Computed values

## CuNi (P-6m2)
SevenNet-0 (machine-learned potential) results
ΔHf: 0.02 eV/atom

## Cr2FeMn3O8 (R-3m)
PBE+U results
ΔHf: -1.91 eV/atom

## LaIr3Si2 (P6/mmm)
WC results
remark: doubtful: it includes the strain energy of another functional's geometry
ΔHf: -0.92 eV/atom

## Ta3NiSi4 (Pm)
r2SCAN results
remark: doubtful: it includes the strain energy of another functional's geometry
ΔHf: -0.33 eV/atom